ZrCl4 [I-42m], at 8 GPa by LDA => wavenumber of the lowest-lying optical phonon at the Brillouin zone centre (negative if imaginary) 71.61 cm^-1
tetragonal Al4La [I4/mmm, #139] by LDA => cell volume per atom 20 Å3/atom
trigonal Sn3SeS5 [P3m1, #156], +1.5% biaxial strain in the (0001) plane, other dimensions held by PET-MAD-S 1.6+D3(BJ) (machine-learned potential) => wavenumber of the lowest-lying optical phonon at the Brillouin zone centre (negative if imaginary) 22.85 cm^-1
RuCuTi2 [Fm-3m] by PET-OMAD-S (machine-learned potential) => formation energy -0.3 eV atom⁻¹
monoclinic As4S5 [P21, #4] by PET-OMAD-S+D3(BJ) (machine-learned potential) => wavenumber of the lowest-lying optical phonon at the Brillouin zone centre (negative if imaginary) 34.54 cm^-1
hexagonal SrLa [P-6m2, #187] by GGA-PBEsol => formation energy 0.2 eV atom⁻¹
tetragonal HfNi2Si3 [P-4m2, #115] by SevenNet-l3i5 (machine-learned potential) => wavenumber of the lowest-lying optical phonon at the Brillouin zone centre (negative if imaginary) 111.2 cm^-1
tetragonal ordered MgIn0.75Ga0.25 [P4/mmm, #123] by PET-OMat-S (machine-learned potential) => cell volume per atom 22 Å3/atom
InAl3As4 [P-43m] by MGGAC => theoretical energy band gap 2.3 eV
hexagonal Ti2AuNiAl2 [P-6m2, #187] by HSE06 => mean density of states in a window of roughly ±0.2 eV centred on E_F 0.659 states/eV per atom
hexagonal MgCu6In [P-6m2, #187] by r²SCAN => basal-plane ρ_e-ph at 300 K 7.503 uOhm cm, phonon-limited resistivity along the c axis at 300 K 4.670 uOhm cm, electron-phonon coupling strength λ 0.305, conduction-electron mean free path at 300 K 16.94 nm
LaCo2PtAl2 [Cccm] by r²SCAN => cell volume per atom 16 Å3/atom
tetragonal MgPdZn2 [P4/mmm, #123] by vdW-DF-cx (remark: without LO-TO splitting) => maximum zone-center phonon frequency (no LO-TO splitting) 314 cm^-1
FePtAl2 [P4/mmm] by HSE06 (remark: without LO-TO splitting) => maximum zone-center phonon frequency (no LO-TO splitting) 475 cm^-1
tetragonal ordered HgS0.5Se0.5 [P-4m2, #115] by CAM-B3LYP => theoretical energy band gap 2.4 eV
rhombohedral Bi3AsTe6 [R3m, #160] by LDA => formation energy -0.1 eV atom⁻¹